Mo1 Nb7 (I4/mmm), (100) facet, 11.5 Å slab by SG4 → workfunction 4.50 eV
Bi2 Ni3 Te2 (C2/m), (110) facet, 11.3 Å slab by r2SCAN+rVV10 → workfunction 4.47 eV
TaPd (P4/nmm), (110) surface, 11.6 Å film by r2SCAN+SOC → workfunction 4.59 eV
Au2 Sb1 Sn1 (R$\bar{3}$m), (10$\bar{1}$0) facet, 11.7 Å slab by PBEsol → workfunction 4.52 eV
Mg5 Zr4 (I4/mmm), (100) facet, 9.8 Å slab by HSE06 → workfunction 3.28 eV
Al2 Cu4 Sc1 Ti1 (I4$_{1}$/amd), (110) facet, 10.7 Å slab by SG4 → workfunction 4.10 eV
SbTeBr (P3m1), sheet, 3 layers by r2SCAN+D3(BJ) (remark: doubtful) → workfunction 6.45 eV
Ca, (0001) film, about 13 Å thick, with La for the outermost Ca by HSE06 → workfunction 2.90 eV